Simulation summary

α-cristobalite SiO2(101) with 4.9 single silanols per nm², reaction O-MoOCl3* + H2O → O-MoCl3(OH)2* (addition across a double bond; following O-H* + MoOCl4 → O-MoOCl3* + HCl; the grafted Mo is bonded to one O of the surface), 1.63 nm² cell
functional: transition-state theory on RPBE//r²SCAN+rVV10
remark: not checked against measurements; a higher saddle may lie on the way
base-10 logarithm of the rate constant (s⁻¹) at 300 °C, with the adsorbed state as the initial state: -0.8
base-10 logarithm of the rate constant (s⁻¹) at 400 °C, with the adsorbed state as the initial state: 1.1

otherwise H-covered Si(001)-2×1, reaction SiH2* → Si* + H2(g) (elimination from an adsorbed fragment; the group's H leaves with one of its own H atoms) bridging the two atoms of one dimer (Si and Si), 2.36 nm² cell
functional: transition-state theory on RPBE//r²SCAN+rVV10
remark: not checked against measurements; a higher saddle may lie on the way
log10 k (k in s⁻¹) at 400 °C: 1.0
log10 k (k in s⁻¹) at 600 °C: 4.0
log10 k (k in s⁻¹) at 800 °C: 5.9
log10 k (k in s⁻¹) at 1000 °C: 7.3

otherwise Cl-covered Si(001) with a (2×1) reconstruction, reaction Cl* + H* → HCl(g) (recombinative desorption) at the two atoms of one dimer (Ge-Cl and Ge-H), 2.36 nm² cell
functional: transition-state theory on rev-vdW-DF2//r²SCAN+rVV10
remark: r2SCAN+rVV10 missed its lab check on barriers; the products lie above the transition state
log10 k (k in s⁻¹) at 400 °C: 2.5
log10 k (k in s⁻¹) at 600 °C: 4.9
log10 k (k in s⁻¹) at 800 °C: 6.5
log10 k (k in s⁻¹) at 1000 °C: 7.5

β-Si3N4(0001), surface coverage 6.0 NH2 nm⁻² and 6.0 NH nm⁻², reaction N-H* + SiMe3(NMe2) → N-SiMe2(NMe2)* + CH4 (first ligand exchange), 1.50 nm² cell
functional: transition-state theory on r²SCAN+rVV10
remark: this method missed its lab check on barriers
base-10 logarithm of the rate constant (s⁻¹) at 100 °C, with the adsorbed state as the initial state: -21.0
base-10 logarithm of the rate constant (s⁻¹) at 200 °C, with the adsorbed state as the initial state: -14.3
base-10 logarithm of the rate constant (s⁻¹) at 300 °C, with the adsorbed state as the initial state: -10.0
base-10 logarithm of the rate constant (s⁻¹) at 400 °C, with the adsorbed state as the initial state: -6.9